* sodium tungsten selenide NaW$_3$Se$_3$ in P6$_3$/m: r2SCAN+rVV10 crystal density 9.19 g cm⁻³, E$_{hull}$ (compound itself excluded from the hull) 83 meV/atom, atomization energy per atom 5.43 eV per atom
* Zr16N17 in R-3m: DFT (r2SCAN) crystal density 6.85 g cm⁻³, density of states at the Fermi level 0.29 per eV per atom
* lithium actinium antimonide Li$_6$AcSb$_3$ in R$\bar{3}$m: r2SCAN+rVV10 crystal density 4.88 g cm⁻³, E$_{hull}$ (compound itself excluded from the hull) 2 meV/atom, atomization energy per atom 3.09 eV per atom
* RbLaGeSeS$_3$ in P2$_1$: r2SCAN+rVV10 crystal density 3.99 g cm⁻³, E$_{hull}$ (compound itself excluded from the hull) -8 meV/atom, atomization energy per atom 4.50 eV per atom
* cadmium beryllium telluride Cd$_3$BeTe$_4$ in Pmn2$_1$: r2SCAN+rVV10 crystal density 5.73 g cm⁻³, E$_{hull}$ (compound itself excluded from the hull) 14 meV/atom, atomization energy per atom 2.73 eV per atom
* actinium iron gallium oxide Ac$_2$FeGaO$_6$ in R32: DFT (r2SCAN) crystal density 8.98 g cm⁻³, E$_{hull}$ (compound itself excluded from the hull) 6 meV/atom, atomization energy per atom 6.03 eV per atom
* 1T-chromium ditelluride: r2SCAN+D4 crystal density 6.52 g cm⁻³, E$_{hull}$ (compound itself excluded from the hull) 21 meV/atom, density of states at the Fermi level 0.43 per eV per atom
* K$_4$Cu$_2$Te$_2$S in C2/c: DFT (r2SCAN) crystal density 3.01 g cm⁻³, E$_{hull}$ (compound itself excluded from the hull) 48 meV/atom, atomization energy per atom 2.97 eV per atom
* thallium protactinium oxide TlPa$_3$O$_8$ in R$\bar{3}$m: DFT-PBEsol crystal density 9.59 g cm⁻³, E$_{hull}$ (compound itself excluded from the hull) 48 meV/atom
* NaGaGeO$_4$ in I$\bar{4}$: DFT (r2SCAN) crystal density 3.78 g cm⁻³, E$_{hull}$ (compound itself excluded from the hull) 15 meV/atom, atomization energy per atom 4.71 eV per atom
* Ca$_6$Zn$_2$As$_2$Se$_5$ in R$\bar{3}$m: r2SCAN+rVV10 crystal density 4.22 g cm⁻³, E$_{hull}$ (compound itself excluded from the hull) 1 meV/atom, atomization energy per atom 4.24 eV per atom
* KTi₆Ru₆Al₂Bi₂ in No. 115: DFT (r2SCAN) crystal density 7.47 g cm⁻³, E$_{hull}$ (compound itself excluded from the hull) 71 meV/atom, atomization energy per atom 5.28 eV per atom, density of states at the Fermi level 0.36 per eV per atom
* MoTe$_6$O$_6$F$_{30}$ in P$\bar{1}$: r2SCAN+rVV10 crystal density 4.44 g cm⁻³, E$_{hull}$ (compound itself excluded from the hull) 15 meV/atom, atomization energy per atom 3.59 eV per atom
* YCuOTe in P4/nmm: DFT (r2SCAN) crystal density 6.60 g cm⁻³, E$_{hull}$ (compound itself excluded from the hull) 42 meV/atom, atomization energy per atom 5.30 eV per atom
* Ti3W2C4N in Pmma: DFT (r2SCAN) crystal density 9.50 g cm⁻³, E$_{hull}$ (compound itself excluded from the hull) 3 meV/atom, atomization energy per atom 7.40 eV per atom, density of states at the Fermi level 0.29 per eV per atom
* NaTaPd$_5$ intermetallic in P4/mmm: DFT (r2SCAN) crystal density 9.38 g cm⁻³, atomization energy per atom 4.41 eV per atom, density of states at the Fermi level 0.591 per eV per atom